Computed values

At the HSE06 hybrid DFT level, the Pt_Al defect in Al3YN4 (Cm) (an ordered alloy, on the 2a site with 4 N neighbours at a mean 1.95 Å) shows a r_min(Pt–N), charge state q = +3 of 1.81 angstrom, a Pt off-site displacement, q = +3 of 0.60 angstrom, a r_min(Pt–N), charge state q = +2 of 1.91 angstrom, a Pt off-site displacement, q = +2 of 0.76 angstrom, a r_min(Pt–N), charge state q = +1 of 1.91 angstrom and a Pt off-site displacement, q = +1 of 0.12 angstrom.